According to HSE06 with spin-orbit coupling, ordered CuInTe0.5S1.5 (C2) has an overall share of the valence edge's spins on one axis in HSE06 of 85 %, a spin splitting at the conduction edge in HSE06 of 7 meV, a linear coefficient of the conduction edge's spin splitting in HSE06 of 0.50 eV Å, a share of Rashba's pattern in the conduction edge's spins in HSE06 of 98 %, a share of the conduction edge's spins on one axis in HSE06 of 64 % and an overall share of the conduction edge's spins on one axis in HSE06 of 64 %.